SrAuP (space group I41md), (100) surface, 4.3 Å film | r²SCAN+D3(BJ) | electron affinity χ 1.62 eV
GdNbO4 (gadolinium orthoniobate) (space group No. 15), bismuth incorporated on the niobium sublattice, site fraction 1/4 | DFT-r2SCAN | total magnetic moment per cell 28 μ_B | largest atomic spin magnetic moment 6.750 μ_B
Sc2Au2Zn3 (space group C2/m), (100) surface, 8.8 Å film | DFT-PBEsol | E_surf 1.45 J/m²
CaMgNi2In4 (space group No. 38), (010) surface plane, 4.2 Å thick layer | DFT-r2SCAN | average distance from each atom to its closest neighbor 2.567 Å | slab thickness between the outermost nuclei 2.962 Å | minimum interatomic distance 2.527 Å
Mo2RuCu (space group P4mm), (110) surface, 4.5 Å film | HISS (remark: doubtful: it includes the strain energy of another functional's geometry) | E_surf 2.18 J/m²
Pd3Ag8 (space group No. 12), (100) surface plane, 8.6 Å thick layer | DFT (LDA) | work function φ 4.80 eV
Y4Si3GeO14 (space group No. 4) | DFT-r2SCAN | directionally averaged hole effective mass (harmonic mean) 3.063 m_e | G_H 67.24 GPa | E_VRH 176.2 GPa | mixing energy relative to Y2Ge2O7 and Y2Si2O7 in the P43212 structure 2.089 meV per atom | Poisson's ratio (Voigt–Reuss–Hill average) 0.310 | speed of sound (longitudinal, polycrystalline) 7.380 km/s
Zr3Ta4C7 (space group No. 2), neutral carbon vacancy defect (site 2 of 4), supercell of 42 atoms | DFT-PBEsol | mean density of states in a window of roughly ±0.4 eV centred on E_F 0.249 states/eV per atom
Na2Li3SbO5 (space group Cm) | DFT-PBEsol | calculated band-gap energy 2.42 eV
RuNi5Al6 (space group Cmmm), (010) surface, 18.4 Å film | DFT (LDA) (remark: doubtful: it includes the strain energy of another functional's geometry) | E_surf 2.13 J/m²
Zr3N2 (space group No. 160), (11-20) surface plane, 4.8 Å thick layer | PET-OMat-S (machine-learned potential) | E_surf 1.89 J/m²
RbMnSe2 (space group No. 119), (100) surface plane, 3.9 Å thick layer | DFT-PBEsol | mean density of states in a window of roughly ±0.2 eV centred on E_F 0.270 states/eV per atom | degree of spin polarisation around E_F 99.96 % | largest atomic spin magnetic moment 3.481 μ_B